Calculated properties

Compound & Functional & C-O stretch of atop CO [cm⁻¹] \\
\hline
Rh(111) surface under +2% strain at 180 °C & RPBE harmonic vibrations & 2023 \\